First-principles data

When rhombohedral ordered Sn0.4Ge0.6 [#166] is calculated with r2SCAN meta-GGA, the lowest optical-branch frequency at the BZ center (negative for an imaginary mode) is 32.04 cm^-1, the orientation-averaged phonon thermal conductivity at 300 K is 12.85 W/(m·K), the phonon thermal conductivity perpendicular to the c-axis at 300 K is 15.31 W/(m·K) and the orientation-averaged phonon thermal conductivity at 300 K for isotopically pure material is 13.77 W/(m·K).

We ran r2SCAN meta-GGA on NiCu [C2/m] and found that its average DOS within approximately ±0.4 eV of the Fermi level is 1.072 states/eV per atom and its max. Γ phonon freq. (computed cell) is 293.6 cm^-1.

When rhombohedral Sn5SSe3Te [#160] (-0.75% [0001] uniaxial strain) is calculated with SevenNet-l3i5 (machine-learned potential), the lowest optical-branch frequency at the BZ center (negative for an imaginary mode) is 28.17 cm^-1.

We ran SevenNet-0 (machine-learned potential) on tetragonal Ba2MgS2Cl2 [#139] and found that its Voigt–Reuss–Hill shear modulus is 10.17 GPa, its Hill-averaged Young's modulus is 27.84 GPa, its elastic stiffness constant C11 is 62.21 GPa, its elastic stiffness constant C12 is 26.13 GPa, its elastic stiffness constant C13 is 20.63 GPa and its elastic stiffness constant C33 is 60.28 GPa.

When orthorhombic magnesium mercury zinc telluride (Mg2HgZnTe4) [#25] (keeping the Cd2HgZnTe4 lattice) is calculated with GGA-PBEsol, the lowest optical-branch frequency at the BZ center (negative for an imaginary mode) is 26.07 cm^-1.

When CoCrN2 [P63mc] is calculated with MS-PBEl, the average DOS within approximately ±0.2 eV of the Fermi level is 0.517 states/eV per atom.

We ran DFT-LDA on Y2In2Se3S3 [Cm] and found that its hole effective mass (harmonic mean over directions) is 0.522 m_0.

When ilmenite-type MnNiO3 [#148] is calculated with GGA-PBEsol, the volume is 9 Å³ per atom.